Computed values

crystal, space group, case, functional, ionization energy [eV], expt.
CsI3, Pnma, "(001) surface, 15.7 Å film", DFT-PBE, 6.07, -
stishovite (SiO2), P42/mnm, "(001) surface, 6.7 Å film", HSE06@PBE, 8.26, SiO2 (amorphous): ionisation energy 9.4 eV